A Lu-on-Au substitution (Lu_Au) in L12 AuCu₃ (substituted fraction x = 1/8) was studied in r2SCAN (remark: doubtful), where its ΔE_sub equals 0.00 eV.
Se substituting for P (site 1 of 5) in Al3B5P5As3 [P3m1] (1 in 15) was studied in PBEsol (remark: doubtful: the cells may differ in a second way, such as a distortion that only some of them made, so their differences needn't come from the stated change), where its ΔE_sub equals 1.30 eV.
A Cl-on-Te substitution (Cl_Te) in kotulskite (palladium monotelluride) [P6₃/mmc, No. 194] (substituted fraction x = 1/16) was studied in SCAN+rVV10 (remark: doubtful: it includes the strain energy of another functional's geometry), where its ΔE_sub equals 0.03 eV.
Within HSE06, a F-on-N substitution (F_N) in anti-ReO3 copper nitride (substituted fraction x = 1/8) is found to have a ΔE_sub of -1.16 eV.
A Ta-on-Pt substitution (Ta_Pt) in B20 PtAl [P2₁3, No. 198] (substituted fraction x = 1/32) was studied in PBEsol, where its ΔE_sub equals 3.36 eV.
An As-on-Te substitution (As_Te) in cubic Au₃NbTe₄ [P-43m, No. 215] (substituted fraction x = 1/16) was studied in r2SCAN-L (remark: doubtful: it includes the strain energy of another functional's geometry), where its ΔE_sub equals 0.66 eV.
A W-on-Pt substitution (W_Pt) in cubic PtCu₃ [Pm-3m, No. 221] (substituted fraction x = 1/8) was studied in AM05 (remark: doubtful: it includes the strain energy of another functional's geometry), where its ΔE_sub equals 2.53 eV.
A Sn-on-Ga substitution (Sn_Ga) (next to 4 As) in orthorhombic In₂GaAs₂Sb [Pmm2, No. 25] (substituted fraction x = 1/4) was studied in PBEsol, where its ΔE_sub equals 0.69 eV.
Within LDA, a Si-on-Ge substitution (Si_Ge) (8-fold site) in orthorhombic Ca₅Ge₃O [Fmmm, No. 69] (substituted fraction x = 1/12) (remark: doubtful: it includes the strain energy of another functional's geometry) is found to have a ΔE_sub of 0.55 eV.
A Te-on-P substitution (Te_P) (9-fold site) in hexagonal Ca₂Ni₁₂P₇ [P-6, No. 174] (substituted fraction x = 1/14) was studied in r2SCAN, where its ΔE_sub equals 1.83 eV.
A Cd-on-Mn substitution (Cd_Mn) (4-fold site) in tetragonal CuMn₅S₈ [I-4m2, No. 119] (substituted fraction x = 1/10) was studied in SevenNet-0 (machine-learned potential), where its ΔE_sub equals 0.20 eV.
Within PBEsol, a Ga-on-Hg substitution (Ga_Hg) (site 3 of 4) in monoclinic Hg₄Zn₃Se₂Te₅ [Cm, No. 8] (substituted fraction x = 1/12) is found to have a ΔE_sub of -0.15 eV.
A Cl-on-Se substitution (Cl_Se) in trigonal Zr₃Se₂Te₄ [P-3m1, No. 164] (substituted fraction x = 1/8) was studied in r2SCAN+D3(BJ), where its ΔE_sub equals -0.36 eV.
Within SevenNet-l3i5+D3(BJ) (machine-learned potential), a F-on-O substitution (F_O) (6-fold site) in monoclinic lanthanum oxide (La₂O₃) [C2/m, No. 12] (-1% (11-20) epitaxial strain, dopant fraction 1/18) is found to have a ΔE_sub of -0.31 eV.
Within PBEsol, a Ta-on-Mn substitution (Ta_Mn) (next to 7 Al and 5 Mn) in γ2-Mn₅Al₈ [R3m, No. 160] (substituted fraction x = 1/10) (remark: doubtful) is found to have a ΔE_sub of 0.62 eV.
A Ti-on-Hf substitution (Ti_Hf) in trigonal HfNbWC₃ [P3m1, No. 156] (substituted fraction x = 1/4) was studied in r2SCAN+D3(BJ)-ATM (remark: doubtful: the cells may differ in a second way, such as a distortion that only some of them made, so their differences needn't come from the stated change), where its ΔE_sub equals -0.14 eV.